Computed values

Compound, Space group, Case, Method, Result
monoclinic Mn2CrTe6, C2/m, -, r²SCAN+rVV10, magnetic moment 0.97 Bohr magnetons per atom
tetragonal Cs2HfClBr5, I4mm, -, PBEsol, bulk elastic modulus 11 GPa
CoPdNi2Si4, Pm, -3% biaxial strain in the (001) plane, MS-B86bl, density of states N(E) averaged over approximately EF ± 0.2 eV 0.253 states/eV per atom; energy relative to the unstrained structure 23.61 meV atom⁻¹; ⟨σ∥⟩ (tension positive) -10.38 GPa
tetragonal ordered Mg0.5Cd0.5Se, P4/mmm, -, LDA, bulk elastic modulus 75 GPa